The initial uptake of tricarbonyl(trimethylenemethane)ruthenium with no inhibitor on bare Ru(0001) versus dried amorphous SiO2, with strained, exposed Si and 1.4 free OH per nm² (precursor at 10 Pa) was studied in transition-state theory on r2SCAN+rVV10 (no better than guessing on published processes) (remark: this method missed its lab check on sticking probabilities; first steps on ideal surfaces, not a film's selectivity; one patch of a glass that a learned potential made; the slab has a lower form; this approach missed its lab check on selectivity; uptake on Ru(0001) may be too high; uptake on dried SiO2 is rough), where its log10 of the uptake rate on Ru(0001) over that on dried SiO2 (150 °C) equals 9.1.